First-principles data

Formula, Space group, Method, Lowest zone-centre optic mode frequency (negative when imaginary) [cm^-1]
CrTi2MoN4, P3m1, MACE-MPA-0 (machine-learned potential), 102.7
hexagonal Zr3Ti3Ge2Si, "P-62m, no. 189", PBEsol, 142.8